DFT results

| Formula | Symmetry | Case | Functional | Remark | Result |
|---|---|---|---|---|---|
| Hf3Si3N8 | P-6 | - | DFT (r2SCAN) | - | directional harmonic mean hole mass ⟨1/mh*⟩⁻¹ 3.456 m₀ |
| Ge2O5Sc2 | P-3m1 | - | r2SCAN+rVV10 | doubtful | directional harmonic mean hole mass ⟨1/mh*⟩⁻¹ 1.070 m₀ |
| K2CaC2O6 | R-3m | - | DFT-PBEsol | doubtful | directional harmonic mean hole mass ⟨1/mh*⟩⁻¹ 2.166 m₀ |
| MnSiN2 | Pna21 | +0.5% biaxial strain in the (010) plane | DFT (r2SCAN) | - | directional harmonic mean hole mass ⟨1/mh*⟩⁻¹ 1.364 m₀; largest local magnetic moment (spin contribution) 4.269 Bohr magnetons; strain energy 0.473 meV/atom; mean in-plane stress (negative in compression) 1.641 GPa |
| BaO7Ti2Zr | Imma | - | DFT-PBEsol | - | directional harmonic mean hole mass ⟨1/mh*⟩⁻¹ 0.689 m₀ |
| AlCdClS2 | P2/m | - | DFT-PBE | - | directional harmonic mean hole mass ⟨1/mh*⟩⁻¹ 0.775 m₀ |
| Li7TaO6 | R3 | +0.75% uniaxial strain along [1-100] | DFT-PBE | - | directional harmonic mean hole mass ⟨1/mh*⟩⁻¹ 1.157 m₀ |
| Sr2HfTiO6 | P4/mmm | at 2.5 GPa | DFT-PBEsol | doubtful | directional harmonic mean hole mass ⟨1/mh*⟩⁻¹ 1.219 m₀ |
| Ag3Cu5O4 | Cm | +1.5% biaxial strain parallel to (001) | DFT-PBEsol | doubtful: the gap is so narrow that the bands may be inverted | directional harmonic mean hole mass ⟨1/mh*⟩⁻¹ 0.836 m₀ |
| AsGa6P4Sb | Pm | -2.4% biaxial strain parallel to (001) | DFT-PBEsol | - | directional harmonic mean hole mass ⟨1/mh*⟩⁻¹ 0.174 m₀; strain energy 14.56 meV/atom; mean in-plane stress (negative in compression) -4.491 GPa |
| ordered Cd0.5Zn0.5Te | P3m1 | +1.5% biaxial strain parallel to (0001) | mBJ | - | directional harmonic mean hole mass ⟨1/mh*⟩⁻¹ 0.375 m₀ |
| AlInSeTe | P3m1 | +0.8% biaxial strain parallel to (0001) | DFT (LDA) | - | directional harmonic mean hole mass ⟨1/mh*⟩⁻¹ 0.269 m₀; strain energy 0.987 meV/atom; mean in-plane stress (negative in compression) 0.672 GPa |